Simulation summary

According to r2SCAN+U, CeCoF6 (space group R-3) (remark: the magnetic order is undecided) has a net magnetic moment μ of 0.00 μB/atom. According to DFT (r2SCAN), trigonal Mg₂AlSbSe₅ (space group P3m1, No. 156) has a net magnetic moment μ of 0.00 μB/atom.